Cu2ZnPbO4 in C2/m by DFT-LDA -> DOS within ~0.2 eV of EF 0.397 states/eV per atom
CuPtTi4 in P4/mmm, #123 by DFT-LDA -> DOS within ~0.2 eV of EF 0.742 states/eV per atom
Al2PtSr in R-3m, #166 by DFT (PBEsol) -> DOS within ~0.2 eV of EF 0.709 states/eV per atom, ⟨vF⟩ 4.119 10⁵ m/s, G_Hill 36.61 GPa, isotropic Young's modulus in the Voigt–Reuss–Hill (VRH) scheme 92.63 GPa, elastic stiffness c11 181.5 GPa, elastic stiffness c12 53.72 GPa
Ga3LaNi in I4mm, #107 by hybrid DFT (HSE06) -> DOS within ~0.2 eV of EF 0.364 states/eV per atom
Al2LiTi3 in Cmmm, #65 by DFT-LDA -> DOS within ~0.2 eV of EF 1.060 states/eV per atom
MoAs in P-6m2, -3% uniaxial strain along [0001], other dimensions held by DFT (PBEsol) -> DOS within ~0.2 eV of EF 0.469 states/eV per atom, ⟨vF⟩ 5.311 10⁵ m/s, direction-averaged ωp 5.064 eV, free-carrier plasma energy in the ab plane 4.853 eV, Drude plasma energy ħω_p along the c axis 5.460 eV, direction-averaged resistivity scaling figure of merit (ρ0λ) 11.77 10⁻¹⁶ Ω m²
InMgSrZn in R3m, #160 by r2SCAN+SOC -> DOS within ~0.2 eV of EF 0.511 states/eV per atom, ⟨vF⟩ 5.368 10⁵ m/s
Pd3PtSr2 in R-3m, #166, biaxial ε∥ = -0.8%, (10-10) plane by DFT (PBEsol) -> DOS within ~0.2 eV of EF 0.551 states/eV per atom, energy relative to the unstrained structure 1.356 meV per atom, average in-plane stress (tensile positive) -1.435 GPa